{"compound": "monoclinic ordered Hf0.5Ti0.5MoN", "space_group": "Pm, No. 6", "system": "neutral Hf vacancy (VHf), 24-atom cell, chemical potentials of the pure elements", "method": "DFT (PBEsol)", "defect formation energy [eV]": 2.8}
{"compound": "trigonal ZrWMo2S8", "space_group": "P3m1, No. 156", "system": "Bi atom occupying a Zr lattice site (BiZr), 1 out of 4", "method": "DFT (r2SCAN)", "remark": "doubtful: it includes the strain energy of another functional's geometry", "substitution energy [eV]": 5.9}
{"compound": "tetragonal ordered LaCr2Si1.5Ge0.5C", "space_group": "I4mm, No. 107", "method": "DFT (r2SCAN)", "density of states within about 0.4 eV of the Fermi level [states/eV per atom]": 0.520, "spin polarisation near the Fermi level [%]": -5.18, "largest spin moment on one atom [μB]": 1.539}
{"compound": "rhombohedral Mn5Al8", "system": "Mo atom occupying a Mn lattice site (MoMn) (next to 7 Al and 5 Mn), 1 out of 10", "method": "DFT (r2SCAN)", "remark": "doubtful", "lattice constant a [Å]": 12.90, "lattice constant c [Å]": 7.919, "mean distance from the doped site to its 12 nearest neighbours [Å]": 2.717, "change in volume per atom [%]": 2.046}
{"compound": "monoclinic LaZrTe3", "space_group": "C2/m, No. 12", "method": "r2SCAN+D3(BJ)-ATM", "density of states within about 0.4 eV of the Fermi level [states/eV per atom]": 0.524}
{"compound": "tetragonal AuAsO4", "space_group": "I-4, No. 82", "system": "(100) slab, 15.1 Å thin film", "method": "hybrid DFT (HSE06)", "computed smallest direct gap [eV]": 3.436}
{"compound": "monoclinic NaLiMnI2Br2", "space_group": "C2, No. 5", "method": "DFT (PBEsol)", "volume [Å³ per atom]": 32}
{"compound": "tetragonal KAlSiO4", "space_group": "I-4, No. 82", "system": "Pb atom occupying an Al lattice site (PbAl), 1 out of 4", "method": "mBEEF", "net spin moment of the cell [μB]": 1, "largest spin moment on one atom [μB]": 0.237}
{"compound": "Li2HfBr6", "space_group": "P-31m", "system": "neutral F interstitial, 27-atom cell", "method": "rev-vdW-DF2", "net spin moment of the cell [μB]": 1, "largest spin moment on one atom [μB]": 0.390}
{"compound": "orthorhombic CuPSe", "space_group": "Pnma, No. 62", "system": "Ni atom occupying a Cu lattice site (NiCu), 1 out of 8", "method": "DFT (r2SCAN)", "density of states within about 0.4 eV of the Fermi level [states/eV per atom]": 0.268}
{"compound": "RaCdSbF", "space_group": "P4/nmm", "system": "neutral Sb vacancy, 32-atom cell, from the pure elements", "method": "hybrid DFT (HSE06)", "remark": "doubtful: it includes the strain energy of another functional's geometry", "defect formation energy [eV]": 2.0}
{"compound": "orthorhombic Nb14WPt", "space_group": "Cmmm, No. 65", "system": "vanadium atom occupying a Nb lattice site (site 3 of 6), 1 out of 28", "method": "DFT (r2SCAN)", "lattice constant a [Å]": 6.524, "lattice constant b [Å]": 9.373, "lattice constant c [Å]": 9.141, "mean distance from the doped site to its 8 nearest neighbours [Å]": 2.810, "change in volume per atom [%]": -0.737}
{"compound": "monoclinic SrAg3Ga2", "space_group": "C2/m, No. 12", "method": "DFT (r2SCAN)", "shortest distance between two atoms [Å]": 2.467}
{"compound": "monoclinic Ge5Se6", "space_group": "C2/m, No. 12", "system": "neutral Ge vacancy (VGe) (site 3 of 3), 33-atom host supercell, Ge-rich regime", "method": "SG4", "remark": "doubtful: it includes the strain energy of another functional's geometry", "defect formation energy [eV]": 0.7}
{"compound": "trigonal In3As2Sb", "space_group": "P-3m1, No. 164", "system": "neutral Sb interstitial (Sb_i), 24-atom cell, chemical potentials of the pure elements", "method": "DFT (r2SCAN)", "remark": "doubtful: it includes the strain energy of another functional's geometry", "defect formation energy [eV]": 2.0}
{"compound": "monoclinic Zr6AlGa2N3", "space_group": "C2/m, No. 12", "method": "DFT (r2SCAN)", "transverse speed of sound in a polycrystal [km/s]": 3.618, "elastic Debye temperature [K]": 473.5}
{"compound": "Sc3AsTe3", "space_group": "P21/m", "system": "(010) surface, 7.9 Å film", "method": "DFT (r2SCAN)", "electron affinity [eV]": 4.4}
{"compound": "orthorhombic W3Mo2Ni", "space_group": "Amm2, No. 38", "system": "(010) slab, 9.7 Å thin film", "method": "DFT (r2SCAN)", "work function [eV]": 4.2}
{"compound": "Zr2PbC MAX phase", "system": "(11-20) slab, 6.7 Å thin film", "method": "DFT (PBEsol)", "density of states within about 0.2 eV of the Fermi level [states/eV per atom]": 0.736}
{"compound": "tetragonal Sr2InRh3Sn4", "space_group": "P-4m2, No. 115", "system": "neutral antisite In on the Sn sublattice (InSn) (site 2 of 3), 30-atom simulation cell", "method": "HISS", "density of states within about 0.4 eV of the Fermi level [states/eV per atom]": 0.467}
{"compound": "triclinic ordered Cd2Sn2.5Ge0.5O8", "space_group": "P-1, No. 2", "system": "neutral O vacancy (VO) (site 8 of 8), 26-atom cell, chemical potentials of the pure elements", "method": "optPBE-vdW", "remark": "doubtful: it includes the strain energy of another functional's geometry", "defect formation energy [eV]": 2.7}
{"compound": "cubic IrPdSi", "space_group": "F-43m, No. 216", "system": "neutral antisite Ir on the Si sublattice (IrSi), 48-atom simulation cell", "method": "DFT (r2SCAN)", "mean outward shift of the defect site's first shell of neighbours [Å]": 0.082, "largest shift of a host atom [Å]": 0.107}
{"compound": "tetragonal WRh3", "space_group": "I4/mmm, No. 139", "method": "DFT (PBEsol)", "density of states within about 0.2 eV of the Fermi level [states/eV per atom]": 0.720, "shear modulus (Hill average) [GPa]": 170.8, "Young's modulus (Hill average) [GPa]": 434.4, "elastic constant C11 [GPa]": 482.8, "elastic constant C12 [GPa]": 236.7, "elastic constant C13 [GPa]": 233.3}
{"compound": "monoclinic CaCuF5", "space_group": "C2/c, No. 15", "method": "DFT (r2SCAN)", "remark": "not the ground state", "lattice constant a [Å]": 8.904, "lattice constant b [Å]": 6.403, "lattice constant c [Å]": 7.474}
{"compound": "monoclinic Cs2SrZn2Se4", "space_group": "C2/m, No. 12", "system": "(010) slab, 8.4 Å thin film", "method": "MS0", "electron affinity [eV]": 2.3}
{"compound": "LaPd6Te2", "space_group": "I4mm", "system": "(100) surface, 6.2 Å film", "method": "hybrid DFT (HSE06)", "work function [eV]": 4.2}
{"compound": "tetragonal ordered Mg0.75Zn0.25La", "space_group": "P4/mmm, No. 123", "method": "DFT (r2SCAN)", "lattice constant a [Å]": 3.899, "lattice constant c [Å]": 15.90}
{"compound": "monoclinic ordered AlAs0.6Sb0.4", "space_group": "Cm, No. 8", "system": "(010) slab, 4.2 Å thin film", "method": "PBEsol+D3", "electron affinity [eV]": 3.7}
{"compound": "rhombohedral RuTlF6", "space_group": "R-3m, No. 166", "method": "PBEsol+DMFT", "largest lasting moment of a d shell in the paramagnet [μB]": 2.666, "largest instantaneous moment of a d shell [μB]": 2.877}
{"compound": "tetragonal Ni7GaAs2", "space_group": "I4/mmm, No. 139", "method": "r2SCAN+rVV10", "computed band gap [eV]": 0.0}
{"compound": "L12 TaRh3", "space_group": "Pm-3m", "method": "hybrid DFT (HSE06)", "computed band gap [eV]": 0.0}
{"compound": "Mg2SnSiN4", "space_group": "P2221", "method": "r2SCAN+D3(BJ)", "computed widest gap near the Fermi level [eV]": 2.533, "computed gap between filled and empty levels [eV]": 2.533}